Task: estimate the r2SCAN + T-matrix and Boltzmann transport result for a Pt atom occupying a Ga lattice site (PtGa) in indium gallium zinc oxide (space group R3m) (ordered structure, neutral charge state, 2S = 1, defect density 1×10²⁰ cm⁻³, orientationally averaged) (remark: this method missed its lab check; leaves out scattering by the defect's spin or reorientation; the real, disordered material conducts heat much less well).
Answer: κ$_L$ (300 K, boundary MFP 20 nm) 4.59 W/(m K), κ$_L$ (300 K, boundary MFP 100 nm) 7.02 W/(m K) and κ$_L$ (300 K, boundary MFP 1000 nm) 10.7 W/(m K)